Task: estimate the PBE result for Ce2ReIr3 (P63/mmc, no. 194).
Answer: formation energy -0.61 eV per atom

Task: estimate the r²SCAN result for Rb2PdF5 (P4/mmm, no. 123).
Answer: formation energy -2.35 eV per atom

Q: What does r2SCAN+rVV10 give for SbTeCl (P3m1, no. 156)?
A: The formation energy is -0.56 eV per atom.

Task: estimate the HSE06 result for NaLiLu2O4 (I-4m2, no. 119).
Answer: formation energy -2.93 eV per atom